Computed values

When Sn<sub>3</sub>Ir<sub>4</sub>MgSr<sub>2</sub> (P-4m2) is calculated with r2SCAN, the volume is 21.8 Å³/atom.
When Ag3In2(AsO4)3 (C2/c) is calculated with r2SCAN, the volume is 13.4 Å³/atom.
When HfNi2As (P63/mmc) is calculated with r2SCAN, the volume is 14.0 Å³/atom.
We ran r2SCAN on Ca2InRh3O8 (R3m) and found that its volume is 12.8 Å³/atom.
We ran r2SCAN+U on Ti<sub>3</sub>VSb<sub>2</sub>P<sub>6</sub>O<sub>24</sub> (R3) and found that its volume is 13.4 Å³/atom.
We ran r2SCAN on Ni<sub>6</sub>Sc<sub>5</sub>Y (Cmmm) and found that its volume is 16.2 Å³/atom.
When Rh<sub>3</sub>Ni<sub>2</sub>Fe<sub>3</sub> (Immm) is calculated with r2SCAN, the volume is 12.7 Å³/atom.
When InTi<sub>3</sub>O (Cmcm) is calculated with r2SCAN, the volume is 14.9 Å³/atom.
When SnCu<sub>2</sub>LaN (Cmcm) is calculated with r2SCAN, the volume is 17.6 Å³/atom.
When C<sub>11</sub>H<sub>12</sub>O<sub>3</sub> (P2<sub>1</sub>) is calculated with r2SCAN+rVV10, the volume is 8.5 Å³/atom.
When TiV3Zn2C2 (P3m1) is calculated with r2SCAN, the volume is 12.2 Å³/atom.
When YTaIr2Sb2 (Pmn21) is calculated with r2SCAN, the volume is 21.5 Å³/atom.
When Tc<sub>2</sub>VO<sub>9</sub> (Cmc2<sub>1</sub>) is calculated with r2SCAN+rVV10, the volume is 14.7 Å³/atom.
We ran r2SCAN+rVV10 on NpSc<sub>2</sub>Rb<sub>2</sub>Se<sub>6</sub> (C2/m) and found that its volume is 30.3 Å³/atom.
When SrCeCu2Si2 (P-3m1) is calculated with r2SCAN, the volume is 20.9 Å³/atom.
When PtCu2Zn (P4/mmm) is calculated with r2SCAN, the volume is 12.9 Å³/atom.
When ZnRb<sub>2</sub>Cl<sub>2</sub>F<sub>2</sub> (I4/mmm) is calculated with r2SCAN, the volume is 21.6 Å³/atom.
When SnCs<sub>2</sub>P<sub>2</sub> (Ibam) is calculated with r2SCAN+rVV10, the volume is 36.6 Å³/atom.
When CuRb<sub>5</sub>P<sub>2</sub> (P6<sub>3</sub>/mmc) is calculated with r2SCAN+rVV10, the volume is 34.4 Å³/atom.
We ran r2SCAN+U on Am<sub>2</sub>Mn<sub>2</sub>RaO<sub>7</sub> (I4/mmm) and found that its volume is 13.2 Å³/atom.
We ran r2SCAN on Pd<sub>2</sub>RhCa<sub>8</sub> (Cm) and found that its volume is 30.6 Å³/atom.
When CaZnGe (Pnma) is calculated with r2SCAN, the volume is 20.3 Å³/atom.
When MnPd12Sb3 (P4/mmm) is calculated with r2SCAN, the volume is 15.9 Å³/atom.
We ran r2SCAN on Rh<sub>12</sub>SrB<sub>6</sub> (R-3m) and found that its volume is 12.7 Å³/atom.